Compound  Case  Theory  Result
BiAs3Se3Te3  2D slab, on the lattice of BiSb3Se3Te3  DFT (PBEsol)  ionization potential 5.37 eV
zinc gallium sulfide ZnGa2S4  2D slab  DFT (r2SCAN)  theoretical band gap 1.69 eV